First-principles data

formula; theory; shortest interatomic distance across the interface [Å]; interface dipole Δ [eV]
R-3c Zr3O(0001) on R-3m Bi2Te2S(0001); r2SCAN+rVV10; 2.74; 0.0912